According to HSE03, a nanosheet of SnBi2Te4 has an IP of 5.4 eV.
At the HSE06@PBE level, a nanosheet of ordered MoS0.5Se1.5 (ε_biax = -0.8% in plane) (remark: doubtful) shows an IP of 5.7 eV.
At the DFT (PBE) level, a sheet of GeSe (+3% biaxial strain in its plane) shows an IP of 4.9 eV.
According to PBE+D3(BJ), a sheet of GeSnI4 has an IP of 5.8 eV.